Calculated properties

crystal & symmetry & theory & remark & result \\
\hline
Ga2Cu2Sc3 & Immm, no. 71 & r2SCAN meta-GGA & - & colour parameter L* 77; color coordinate a* 1; CIELAB b* (+ yellow, − blue) 12; CIE 1976 a,b chroma 12 \\
BaCuC2O6 & P-1, no. 2 & r2SCAN shifted to the HSE06 gap & - & direct absorption onset at α = 1 μm⁻¹ 4.05 eV; calculated excess of the optical onset over the energy gap 0.11 eV; direct absorption onset at α = 10 μm⁻¹ 4.64 eV; direct-transition absorption coefficient α(589 nm) 0.00 per μm; theoretical maximum power conversion efficiency of a 0.5 μm thick solar cell from direct absorption 0.0 % \\
EuPdIn2 & Cmcm & r2SCAN meta-GGA & - & cell volume per atom 23.6 A^3/atom \\
monoclinic NbErO4 & - & HSE06 hybrid DFT & 4f levels left out & calculated Eg^dir 5.39 eV \\
ordered W0.5Mo0.5Cr & P4/mmm, no. 123 & r2SCAN meta-GGA & - & colour parameter L* 82; color coordinate a* -2; CIELAB b* (+ yellow, − blue) 1; CIE 1976 a,b chroma 3 \\
GaMo2C & C2/m, no. 12 & r2SCAN meta-GGA & - & cell volume per atom 13.3 A^3/atom \\
Al4Co5Fe & P4/mmm, no. 123 & r2SCAN + SOC & - & spin magnetisation 0.57 T \\
Y3Mg3PtCuZn & P-6 & r2SCAN meta-GGA & - & reflectance dip wavelength 580 nm; R at the reflectance dip 61 % \\